Simulation summary

r²SCAN gives hafnium titanate (Cm) (+1% (010) biaxial strain) a volume of 13 Å³/atom. r²SCAN gives SnSi3Ge4 (I-42m) a volume of 23 Å³/atom.